Simulation summary

r2SCAN meta-GGA run on cubic perovskite BaTiO3, under uniaxial strain of -2.4% in the [110] direction, other dimensions fixed finished: energy relative to the unstrained cell = 8.351 meV/atom, uniaxial stress, positive in tension = -8.997 GPa